{"compound": "ordered Ta3Sn0.5Ge0.5", "space_group": "Pm-3, No. 200", "method": "PBEsol", "density of states within about 0.2 eV of the Fermi level [states/eV per atom]": 1.142}
{"compound": "ordered TiGa0.5Al0.5", "space_group": "Pmmm, No. 47", "system": "-1% biaxial strain in the (001) plane", "method": "PBEsol", "density of states within about 0.2 eV of the Fermi level [states/eV per atom]": 0.836}
{"compound": "ordered Si0.5Ge0.125Sn0.375", "space_group": "Cm, No. 8", "system": "-1.2% biaxial strain in the (001) plane", "method": "PBE", "density of states within about 0.2 eV of the Fermi level [states/eV per atom]": 0.034, "energy relative to the unstrained cell [meV/atom]": 2.570, "mean in-plane stress, positive in tension [GPa]": -1.283}
{"compound": "TlCu4Se3", "space_group": "P4/mmm, No. 123", "method": "PW91", "density of states within about 0.2 eV of the Fermi level [states/eV per atom]": 0.381}
{"compound": "Ti4C3N", "space_group": "Pm-3m, No. 221", "method": "r2SCAN", "density of states within about 0.2 eV of the Fermi level [states/eV per atom]": 0.202}
{"compound": "AuGa3", "space_group": "Amm2, No. 38", "system": "+1.5% biaxial strain in the (001) plane", "method": "PBE", "density of states within about 0.2 eV of the Fermi level [states/eV per atom]": 0.366}
{"compound": "CoFe", "space_group": "P21/m, No. 11", "experimental value": "CoFe (Pm-3m): ordered moment = 2.9 μB (for Fe, ordered alloy, neutron diffraction and magnetometer)", "method": "PBEsol", "density of states within about 0.2 eV of the Fermi level [states/eV per atom]": 0.913, "mean Fermi velocity [10⁵ m/s]": 3.114, "spin polarisation near the Fermi level [%]": -64.97, "largest spin moment on one atom [μB]": 2.561}
{"compound": "NbW", "space_group": "Cmmm, No. 65", "method": "PBE", "density of states within about 0.2 eV of the Fermi level [states/eV per atom]": 0.663, "mean Fermi velocity [10⁵ m/s]": 7.106}
{"compound": "AgZn3", "space_group": "P-6m2, No. 187", "system": "+2.4% biaxial strain in the (0001) plane", "method": "r2SCAN", "remark": "doubtful", "density of states within about 0.2 eV of the Fermi level [states/eV per atom]": 0.222, "mean Fermi velocity [10⁵ m/s]": 11.62, "energy relative to the unstrained cell [meV/atom]": 8.863}
{"compound": "MnFeNi6", "space_group": "P4/mmm, No. 123", "method": "RPBE", "density of states within about 0.2 eV of the Fermi level [states/eV per atom]": 0.674, "spin polarisation near the Fermi level [%]": -43.18, "largest spin moment on one atom [μB]": 3.456}
{"compound": "Hf2Zr3CN4", "space_group": "R-3m", "method": "rSCAN", "density of states within about 0.2 eV of the Fermi level [states/eV per atom]": 0.289}
{"compound": "ZrTi2VSi4", "space_group": "Pmmm, No. 47", "system": "at 12 GPa", "method": "r²SCAN+D3(BJ)-ATM", "density of states within about 0.2 eV of the Fermi level [states/eV per atom]": 0.515}
{"compound": "Mn2SeTe", "system": "sheet", "method": "PBE", "density of states within about 0.2 eV of the Fermi level [states/eV per atom]": 0.553, "spin polarisation near the Fermi level [%]": 42.57, "largest spin moment on one atom [μB]": 1.507}
{"compound": "hcp Hf", "method": "LDA (VWN)", "density of states within about 0.2 eV of the Fermi level [states/eV per atom]": 0.844}
{"compound": "PdZnAl6", "space_group": "Pmmm, No. 47", "system": "-3% uniaxial strain along [100]", "method": "PBE", "density of states within about 0.2 eV of the Fermi level [states/eV per atom]": 0.337, "energy relative to the unstrained cell [meV/atom]": 3.351, "uniaxial stress, positive in tension [GPa]": -2.433}
{"compound": "PbSiGe6", "space_group": "Amm2, No. 38", "system": "-0.8% uniaxial strain along [010]", "method": "PBE", "remark": "doubtful: the k-mesh, or the interpolation on it, may be too coarse", "density of states within about 0.2 eV of the Fermi level [states/eV per atom]": 0.079}
{"compound": "Bi2RuVO6", "space_group": "P4/mmm", "method": "r2SCAN", "remark": "doubtful", "density of states within about 0.2 eV of the Fermi level [states/eV per atom]": 0.494, "spin polarisation near the Fermi level [%]": 81.05, "largest spin moment on one atom [μB]": 1.164}
{"compound": "ordered Ta0.5Nb0.5P", "space_group": "P-6m2, No. 187", "method": "rSCAN", "density of states within about 0.2 eV of the Fermi level [states/eV per atom]": 0.162, "mean Fermi velocity [10⁵ m/s]": 3.623}
{"compound": "corundum-type Ti2O3", "space_group": "R-3c", "system": "+0.5% biaxial strain in the (10-10) plane", "method": "r2SCAN", "remark": "doubtful", "density of states within about 0.2 eV of the Fermi level [states/eV per atom]": 0.368}
{"compound": "Cs2Ba3Sr3", "space_group": "R3m", "method": "PBE+D4", "density of states within about 0.2 eV of the Fermi level [states/eV per atom]": 1.648}
{"compound": "BaCrSb2", "space_group": "I4/mmm, No. 139", "method": "PBE", "density of states within about 0.2 eV of the Fermi level [states/eV per atom]": 0.726, "largest spin moment on one atom [μB]": 3.209}
{"compound": "CoNiGeSi", "space_group": "Pm, No. 6", "method": "PBE", "density of states within about 0.2 eV of the Fermi level [states/eV per atom]": 0.363}
{"compound": "Zr2Si3C3Sn2", "space_group": "P3m1, No. 156", "method": "optB88-vdW", "density of states within about 0.2 eV of the Fermi level [states/eV per atom]": 0.546}
{"compound": "NbNiSi", "space_group": "F-43m, No. 216", "system": "-1.5% biaxial strain in the (111) plane", "method": "PBEsol", "density of states within about 0.2 eV of the Fermi level [states/eV per atom]": 0.920, "mean Fermi velocity [10⁵ m/s]": 3.136, "energy relative to the unstrained cell [meV/atom]": 6.404, "mean in-plane stress, positive in tension [GPa]": -4.548}